First-principles data

amorphous Ta50Bi30Ti12Nb8 oxide was studied in r2SCAN+rVV10 (remark: a learned potential made the glass), where its density equals 7.373 g/cm³, its Young's modulus equals 69.2 GPa, its mean coordination of the cations equals 5.74, its bond length (mean) equals 2.076 angstrom and its ΔEf equals -2.65 eV/atom.